Simulation summary

Calculations on F on the O site paired with Ti on the Ga site (FO–TiGa) in beta-gallium oxide [#12] (charge state +1, S = 1/2, at the O site coordinated by 3 Ga (mean bond length 1.91 Å) and the Ga site coordinated by 6 O (mean bond length 2.00 Å), approximately C1 symmetry) with HSE06 yield a net spin on all the F atoms of 0.02 electrons, a net spin on all the Ga atoms of 0.02 electrons, a net spin on all the O atoms of 0.06 electrons and a net spin on all the Ti atoms of 0.91 electrons.
With HSE06, we obtain for F on the O site paired with Y on the Zr site (FO–YZr) in monoclinic zirconia [#14] (net charge -1, electron spin 1/2, host O site with 3 bonds to Zr averaging 2.09 Å, symmetry close to C1) a net spin on all the F atoms of 0.01 electrons, a net spin on all the O atoms of 0.30 electrons, a net spin on all the Y atoms of 0.00 electrons and a net spin on all the Zr atoms of 0.69 electrons.